Calculated properties

NbTaCSi (space group R3m) by MACE-MPA-0 (machine-learned potential) -> E_f -0.46 eV atom⁻¹